HSE06 run on baddeleyite-type hafnium dioxide, Oᵢ-Si_{Hf}, q = -1, S = 1/2, approximately C1 symmetry (remark: this charge is never the stable one) finished: combined contribution of all hafnium atoms to the net spin magnetisation = -0.02 electrons, combined contribution of all oxygen atoms to the net spin magnetisation = 1.01 electrons, combined contribution of all silicon atoms to the net spin magnetisation = 0.01 electrons